compound & system & functional & remark & result \\
\hline
amorphous SiO$_2$ bearing 4.1 OH groups per square nanometer & C atom (in a molecule with no bond to the surface; bonded to 2 H, O and C) of intact adsorbed BuOH, adsorbate coverage of 0.69 per nm² & PBEsol ΔSCF on r²SCAN+rVV10 geometries & not checked against measurements; one small patch, and a learned potential made the glass; the surface is metastable, as it has a lower form & core-level C 1s binding-energy shift (relative to C bonded to 2 H, O and C in gaseous BuOH) -0.21 eV \\
Ru(0001), with a quarter layer of O in hcp hollows (2×2) & C atom (in C8H13Pt; bonded to 3 H and Pt; one of 2 alike) of the adsorbed product of the step Pt(MeCp)Me3 → Pt(MeCp)Me2* + Me*, coverage 0.99 per nm² & r²SCAN ΔSCF on r²SCAN+rVV10 geometries & not checked against measurements; the product may have lower forms & core-level C 1s binding-energy shift (relative to C bonded to 3 H and Pt in gaseous Pt(MeCp)Me3, after adding the adsorbate-free surface's work function) -0.46 eV; initial-state part of the C 1s shift (relative to C bonded to 3 H and Pt in gaseous Pt(MeCp)Me3, after adding the adsorbate-free surface's work function) 1.65 eV; final-state (screening) part of the C 1s shift (relative to C bonded to 3 H and Pt in gaseous Pt(MeCp)Me3, after adding the adsorbate-free surface's work function) -2.11 eV \\
TiN(111), with a full layer of O in the places of the next N, and H on one O in three & C atom (in C2H7N, which has no bond to the surface; bonded to 3 H and N; one of 2 alike) of reacted Sn(NMe2)4 (split into C6H20N3Sn (with H2 from the slab, with no bond to the surface) and C2H7N (with H from the slab, with no bond to the surface)), coverage 1.08 per nm² & RPBE ΔSCF on r²SCAN+rVV10 geometries & not checked against measurements; an idealized termination; other products may be lower; the hole is probably overscreened in this small cell & core-level C 1s binding-energy shift (relative to C bonded to 3 H and N in gaseous Sn(NMe2)4, after adding the adsorbate-free surface's work function) -1.32 eV \\
bare cubic TaN(100), distorted & C atom (in C4F6; bonded to F and 2 C; one of 2 alike) of reacted octafluorocyclobutane (split into C4F6 (on Ta) and 2 × F (on Ta)), coverage 0.65 per nm² & r²SCAN ΔSCF on r²SCAN+rVV10 geometries & not checked against measurements; the thin slab distorts; the surface is metastable, as it has a lower form; the slab is probably too thin, so it may be 0.4 eV off; other products may be lower & core-level C 1s binding-energy shift (relative to C bonded to 2 F and 2 C in gaseous C4F8, after adding the adsorbate-free surface's work function) -5.95 eV; initial-state part of the C 1s shift (relative to C bonded to 2 F and 2 C in gaseous C4F8, after adding the adsorbate-free surface's work function) -1.97 eV; final-state (screening) part of the C 1s shift (relative to C bonded to 2 F and 2 C in gaseous C4F8, after adding the adsorbate-free surface's work function) -3.98 eV \\
Mo(110) with one threefold-site O atom per two top-layer Mo atoms (2×1 periodicity) & C atom (bonded to H, C and N; one of 2 alike) of intact adsorbed 1,3-dimethylimidazol-2-ylidene, adsorbate coverage of 0.89 per nm² & RPBE ΔSCF on r²SCAN+rVV10 geometries & not checked against measurements & core-level C 1s binding-energy shift (relative to C bonded to H, C and N in gaseous IMe, after adding the adsorbate-free surface's work function) -0.13 eV \\
hydroxylated m-ZrO$_2$(-111) at a bridging OH coverage of 4.5 nm⁻² & C atom (in C11H24HfN3; bonded to H, 2 C and Hf; one of 5 alike) of reacted HfCp(NMe2)3 (turned into C11H24HfN3 (with H from the slab, on O)), adsorbate coverage of 0.75 per nm² & PBEsol ΔSCF on r²SCAN+rVV10 geometries & not checked against measurements; other products may be lower & core-level C 1s binding-energy shift (relative to C bonded to H, 2 C and Hf in gaseous HfCp(NMe2)3) -0.24 eV \\
hydroxylated (-111) surface of monoclinic HfO$_2$ with 2.3 terminal and 2.3 bridging OH groups per nm² & C atom (bonded to 3 H and C; one of 2 alike) of intact adsorbed acetylacetone (enol), adsorbate coverage of 0.76 per nm² & PBEsol ΔSCF on r²SCAN+rVV10 geometries & not checked against measurements; at best metastable, as a reacted form is lower; a bond of the surface opens & core-level C 1s binding-energy shift (relative to C bonded to 3 H and C in gaseous Hacac, 1.49 Å from its heavy neighbour) -1.55 eV \\
clean (111) surface of iridium & C atom (bonded to H and 2 C, and to Ir of the surface; C-C 1.48 to 1.52 Å, C-surface Ir 2.12 Å; one of 3 alike) of intact adsorbed CpH, adsorbate coverage of 0.98 per nm² & PBEsol ΔSCF on r²SCAN+rVV10 geometries & not checked against measurements & core-level C 1s binding-energy shift (relative to C bonded to H and 2 C in gaseous CpH, 1.35 and 1.46 Å from its heavy neighbours, after adding the adsorbate-free surface's work function) -0.98 eV \\